Computed values

compound & case & functional & remark & solution energy (taking up bixbyite Sm2O3 and giving off monoclinic HfO2) [eV per Sm] \\
\hline
free-standing HfO$_2$ slab (parent phase: polar orthorhombic Pca21, orientation: (001), cation layers: 6) & polarization along c, 1×2 surface cell, positive and negative polar surfaces bearing 2 OH⁻ and 2 H⁺ respectively, Sm-doped (2 on Hf sites, with 1 O vacancy, per 52 Å² cell), dopants in the surface cation layer on the negative side & PBEsol on r²SCAN+rVV10 geometries & not checked against measurements & -0.464 \\